Simulation summary

additional tin atom in the amorphous W2N matrix, initial guess: largest voids, structure relaxed, mean across sites
functional: RPBE on r2SCAN geometries
remark: the same calculation in r2SCAN missed its lab check; a learned potential made the glass; an estimate, as the glass settled further at some sites; a lower path may be missing; the glass settled further at some sites; single hops understate the barrier to diffusion
solution energy at the transition state of the lowest-barrier hop (bulk Sn reference): 4.03 eV

an extra Mg atom in amorphous TiN, relaxed from the largest voids, mean over sites
functional: r²SCAN
remark: this method missed its lab check; a learned potential made the glass; an estimate, as the glass settled further at some sites; single hops understate the barrier to diffusion
solution energy at the transition state of the lowest-barrier hop (bulk Mg reference): 2.02 eV

additional silver atom in the amorphous TaC matrix, initial guess: largest voids, structure relaxed, mean across sites
functional: PBEsol on r2SCAN geometries
remark: the same calculation in r2SCAN missed its lab check; a learned potential made the glass; other atoms move most in some hops; an estimate, as the glass settled further at some sites; the glass settled further at some sites; some hops don't start from their lowest state; single hops understate the barrier to diffusion
solution energy at the transition state of the lowest-barrier hop (bulk Ag reference): 2.31 eV

an extra Y atom in amorphous Cu50Zr50, relaxed from the largest voids, mean over sites
functional: PBEsol on r2SCAN geometries
remark: not checked against measurements; a learned potential made the glass; some hops end in hardly any well
solution energy at the transition state of the lowest-barrier hop (bulk Y reference): 2.40 eV

an extra Nb atom in amorphous Ru80P20, relaxed from the largest voids, mean over sites
functional: r²SCAN
remark: not checked against measurements; a learned potential made the glass; other atoms move most in some hops
solution energy at the transition state of the lowest-barrier hop (bulk Nb reference): 1.13 eV

additional silver atom in the amorphous Ni55W45 matrix, initial guess: largest voids, structure relaxed, mean across sites
functional: RPBE on r2SCAN geometries
remark: not checked against measurements; a learned potential made the glass; other atoms move most in some hops
solution energy at the transition state of the lowest-barrier hop (bulk Ag reference): 3.16 eV

additional copper atom in the amorphous Ta2N matrix, initial guess: largest voids, structure relaxed, mean across sites
functional: RPBE on r2SCAN geometries
remark: the same calculation in r2SCAN missed its lab check; a learned potential made the glass; an estimate, as the glass settled further at some sites; single hops understate the barrier to diffusion
solution energy at the transition state of the lowest-barrier hop (bulk Cu reference): 1.87 eV

additional copper atom in the amorphous Ta4N5 matrix, initial guess: largest voids, structure relaxed, mean across sites
functional: PBEsol on r2SCAN geometries
remark: the same calculation in r2SCAN missed its lab check; a learned potential made the glass; the glass settled further at some sites; an estimate, as the glass settled further at some sites; single hops understate the barrier to diffusion
solution energy at the transition state of the lowest-barrier hop (bulk Cu reference): 1.91 eV

additional gallium atom in the amorphous NbN matrix, initial guess: largest voids, structure relaxed, mean across sites
functional: RPBE on r2SCAN geometries
remark: the same calculation in r2SCAN missed its lab check; a learned potential made the glass; other atoms move most in some hops; an estimate, as the glass settled further at some sites; single hops understate the barrier to diffusion
solution energy at the transition state of the lowest-barrier hop (bulk Ga reference): 3.24 eV

additional zirconium atom in the amorphous TaN matrix, initial guess: largest voids, structure relaxed, mean across sites
functional: PBEsol on r2SCAN geometries
remark: the same calculation in r2SCAN missed its lab check; a learned potential made the glass; an estimate, as the glass settled further at some sites; single hops understate the barrier to diffusion
solution energy at the transition state of the lowest-barrier hop (bulk Zr reference): 1.04 eV

additional niobium atom in the amorphous NbN matrix, initial guess: largest voids, structure relaxed, mean across sites
functional: RPBE on r2SCAN geometries
remark: the same calculation in r2SCAN missed its lab check; a learned potential made the glass; an estimate, as the glass settled further at some sites; the glass settled further at some sites; other atoms move most in some hops; single hops understate the barrier to diffusion
solution energy at the transition state of the lowest-barrier hop (bulk Nb reference): 1.99 eV

additional tin atom in the amorphous NbN matrix, initial guess: largest voids, structure relaxed, mean across sites
functional: r²SCAN
remark: this method missed its lab check; a learned potential made the glass; an estimate, as the glass settled further at some sites; the glass settled further at some sites; single hops understate the barrier to diffusion
solution energy at the transition state of the lowest-barrier hop (bulk Sn reference): 3.95 eV

additional yttrium atom in the amorphous W36Si14N50 matrix, initial guess: largest voids, structure relaxed, mean across sites
functional: PBEsol on r2SCAN geometries
remark: the same calculation in r2SCAN missed its lab check; a learned potential made the glass; some hops don't start from their lowest state; an estimate, as the glass settled further at some sites; single hops understate the barrier to diffusion
solution energy at the transition state of the lowest-barrier hop (bulk Y reference): -1.25 eV

additional silicon atom in the amorphous Ta4N5 matrix, initial guess: largest voids, structure relaxed, mean across sites
functional: r²SCAN
remark: this method missed its lab check; a learned potential made the glass; an estimate, as the glass settled further at some sites; single hops understate the barrier to diffusion
solution energy at the transition state of the lowest-barrier hop (bulk Si reference): 1.76 eV

an extra Nb atom in amorphous W50Si20N30, relaxed from the largest voids, mean over sites
functional: RPBE on r2SCAN geometries
remark: the same calculation in r2SCAN missed its lab check; a learned potential made the glass; an estimate, as the glass settled further at some sites; single hops understate the barrier to diffusion
solution energy at the transition state of the lowest-barrier hop (bulk Nb reference): 1.36 eV

additional silver atom in the amorphous TaN matrix, initial guess: largest voids, structure relaxed, mean across sites
functional: PBEsol on r2SCAN geometries
remark: the same calculation in r2SCAN missed its lab check; a learned potential made the glass; the glass settled further at some sites; an estimate, as the glass settled further at some sites; single hops understate the barrier to diffusion
solution energy at the transition state of the lowest-barrier hop (bulk Ag reference): 4.33 eV

additional yttrium atom in the amorphous Ru80P20 matrix, initial guess: largest voids, structure relaxed, mean across sites
functional: PBEsol on r2SCAN geometries
remark: not checked against measurements; a learned potential made the glass; some hops end in hardly any well
solution energy at the transition state of the lowest-barrier hop (bulk Y reference): 1.57 eV

additional tin atom in the amorphous Ni50Zr50 matrix, initial guess: largest voids, structure relaxed, mean across sites
functional: PBEsol on r2SCAN geometries
remark: not checked against measurements; a learned potential made the glass; some hops end in hardly any well
solution energy at the transition state of the lowest-barrier hop (bulk Sn reference): 0.68 eV

an extra Sb atom in amorphous Ti42C17N41, relaxed from the largest voids, mean over sites
functional: r²SCAN
remark: this method missed its lab check; a learned potential made the glass; an estimate, as the glass settled further at some sites; some hops end in hardly any well; single hops understate the barrier to diffusion
solution energy at the transition state of the lowest-barrier hop (bulk Sb reference): 3.57 eV

an extra Ir atom in amorphous TiB2, relaxed from the largest voids, mean over sites
functional: RPBE on r2SCAN geometries
remark: the same calculation in r2SCAN missed its lab check; a learned potential made the glass; the glass settled further at some sites; an estimate, as the glass settled further at some sites; some hops end in hardly any well; single hops understate the barrier to diffusion
solution energy at the transition state of the lowest-barrier hop (bulk Ir reference): 1.00 eV

additional silver atom in the amorphous Ru50Ti50 matrix, initial guess: largest voids, structure relaxed, mean across sites
functional: r²SCAN
remark: not checked against measurements; a learned potential made the glass; a lower path may be missing; the glass settled further at some sites; other atoms move most in some hops
solution energy at the transition state of the lowest-barrier hop (bulk Ag reference): 2.56 eV

additional silicon atom in the amorphous Ta2N matrix, initial guess: largest voids, structure relaxed, mean across sites
functional: RPBE on r2SCAN geometries
remark: the same calculation in r2SCAN missed its lab check; a learned potential made the glass; the glass settled further at some sites; an estimate, as the glass settled further at some sites; single hops understate the barrier to diffusion
solution energy at the transition state of the lowest-barrier hop (bulk Si reference): 1.70 eV

additional tin atom in the amorphous W39Si23N38 matrix, initial guess: largest voids, structure relaxed, mean across sites
functional: PBEsol on r2SCAN geometries
remark: the same calculation in r2SCAN missed its lab check; a learned potential made the glass; an estimate, as the glass settled further at some sites; other atoms move most in some hops; the glass settled further at some sites; single hops understate the barrier to diffusion
solution energy at the transition state of the lowest-barrier hop (bulk Sn reference): 3.11 eV

additional zinc atom in the amorphous Cu50Zr50 matrix, initial guess: largest voids, structure relaxed, mean across sites
functional: r²SCAN
remark: not checked against measurements; a learned potential made the glass; other atoms move most in some hops
solution energy at the transition state of the lowest-barrier hop (bulk Zn reference): 0.65 eV

an extra Be atom in amorphous MoN, relaxed from the largest voids, mean over sites
functional: PBEsol on r2SCAN geometries
remark: the same calculation in r2SCAN missed its lab check; a learned potential made the glass; an estimate, as the glass settled further at some sites; single hops understate the barrier to diffusion
solution energy at the transition state of the lowest-barrier hop (bulk Be reference): 0.00 eV